Computed values

formula & system & method & remark & Em (hop into adjacent Pd vacancy) [eV] \\
\hline
Ru substituting for Pd in amorphous Pd80Si20 & mean of the per-site values & PBEsol on r2SCAN geometries & not checked against measurements; a learned potential made the glass; the electronic state varies in some hops; other atoms move most in some hops; some hops don't start from their lowest state; only 2 sites gave a value; sites were chosen for an easy hop of the host's atom & 0.18 \\
W substituting for Pd in amorphous Pd80Si20 & mean of the per-site values & r²SCAN & not checked against measurements; a learned potential made the glass; sites were chosen for an easy hop of the host's atom & 0.51 \\